Computed values

Compound & Space group & Case & Method & Remark & Result \\
\hline
η-UO3 & - & (100) face, film 5.2 angstroms in thickness & DFT-r2SCAN & - & surface energy 0.52 J/m² \\
Sn3SiO8 & P3 & - & rigid-ion Morse (force field) & - & shear modulus (Hill average) 7.46 GPa; Young's modulus (Hill average) 21.31 GPa; highest zone-centre vibration of the computed cell 992.1 cm⁻¹; Poisson's ratio (Hill average) 0.429 \\
Hf4TaN4 & I4/m & (001) face, film 9.1 angstroms in thickness & DFT-PBEsol & - & work function 3.03 eV \\
NbFe2 & Fd-3m & Zn substituting for Fe, 1 in 16 & DFT-HSE06 & - & density of states within about 0.4 eV of the Fermi level 0.653 states/eV per atom; spin polarisation near the Fermi level 33.79 %; largest spin moment on one atom 2.823 μB \\
Hf4AuZnC2 & P-6m2 & (11-20) face, film 8.1 angstroms in thickness & DFT-PBEsol & - & computed band gap 0.00 eV \\
CoC14N2H18O5 & Pm & chlorine at the oxygen position (Cl_O) (site 1 of 5), 1 out of 5 & r²SCAN+rVV10 & - & net spin moment of the cell 2 μB; largest spin moment on one atom 2.479 μB \\
MgScZr2 & - & film with its surfaces parallel to the (110) planes, thickness ≈ 9 Å & HISS+SOC & - & work function 3.54 eV \\
Rb4KI5 & I4/mmm & - & DFT-r2SCAN & - & volume 49.5 Å³ per atom \\
Y2HfP3 & C2/m & - & DFT-PBEsol & - & volume 20.2 Å³ per atom \\
AlSbSe4 & C2/m & neutral interstitial aluminum (Al_i), 36-atom supercell, referenced to the pure elements & SevenNet-0 (machine-learned potential) & doubtful: it includes the strain energy of another functional's geometry & formation energy -1.97 eV \\
Si4Ge3Sn & Cm & - & PET-OMat-S (machine-learned potential) & - & volume 23.3 Å³ per atom \\
Y2Ni2Ga & Immm & (100) face, film 4.1 angstroms in thickness & DFT-r2SCAN & - & surface energy 1.36 J/m² \\
Sr4RhAg2 & C2/m & (110) face, film 13.2 angstroms in thickness & MACE-MPA-0 (machine-learned potential) & - & surface energy 0.50 J/m² \\
Ca2NiWO6 & P2_1/c & (010) face, film 8.3 angstroms in thickness & DFT-PBEsol & - & electron affinity 4.71 eV \\
Cd3Zn2S3Te2 & Cm & mercury at the cadmium position (Hg_Cd) (site 2 of 3), 1 out of 9 & DFT-HSE06 & - & computed widest gap near the Fermi level 1.360 eV; computed gap between filled and empty levels 1.360 eV \\
GeSi8C3 & Pmm2 & - & DFT (LDA) & - & density of states within about 0.4 eV of the Fermi level 0.105 states/eV per atom \\